First-principles data

Compound, Symmetry, Method, Result
ZrPt9Al2, P4/mmm, DFT-r2SCAN, N(EF) with SOC 0.51 per eV per atom; spin-orbit-corrected cohesive energy E_coh 5.76 eV atom⁻¹
rhombohedral Zr6CBi, R-3, DFT-r2SCAN, N(EF) with SOC 0.42 per eV per atom
orthorhombic PdSnSe2, Pmn21, DFT-r2SCAN, N(EF) with SOC 0.24 per eV per atom
orthorhombic VIr, Cmmm, DFT-r2SCAN, N(EF) with SOC 0.41 per eV per atom; spin-orbit-corrected cohesive energy E_coh 6.09 eV atom⁻¹
cubic MgIr2Ge, Fm-3m, DFT-r2SCAN, N(EF) with SOC 0.32 per eV per atom
tetragonal PdPt9Ga2, P4/mmm, DFT-r2SCAN, N(EF) with SOC 0.86 per eV per atom
trigonal Sr6NiPt, P-31c, DFT-r2SCAN, N(EF) with SOC 0.65 per eV per atom
orthorhombic LaPu2O6, Immm, DFT-r2SCAN, N(EF) with SOC 0.29 per eV per atom
orthorhombic VPd5Au2, Pbam, DFT-r2SCAN, N(EF) with SOC 0.57 per eV per atom
tetragonal Ni2Pt9Ag, P4/mmm, DFT-r2SCAN, N(EF) with SOC 1.20 per eV per atom
monoclinic Tl2Cr3Te6, C2/m, r²SCAN+rVV10, N(EF) with SOC 0.25 per eV per atom
tetragonal Mg2Pt9Sn, P4/mmm, DFT-r2SCAN, N(EF) with SOC 0.73 per eV per atom
LaRhPdAu, Pmmm, DFT-r2SCAN, N(EF) with SOC 0.38 per eV per atom
tetragonal Sc2IrZn, P4/mmm, DFT-r2SCAN, N(EF) with SOC 0.54 per eV per atom; spin-orbit-corrected cohesive energy E_coh 4.73 eV atom⁻¹
tetragonal WCrCo2, P4/mmm, DFT-r2SCAN, N(EF) with SOC 0.53 per eV per atom; spin-orbit-corrected cohesive energy E_coh 4.86 eV atom⁻¹
monoclinic Hf2Mn4Al3C3, C2/c, DFT-r2SCAN, N(EF) with SOC 0.39 per eV per atom; spin-orbit-corrected cohesive energy E_coh 5.31 eV atom⁻¹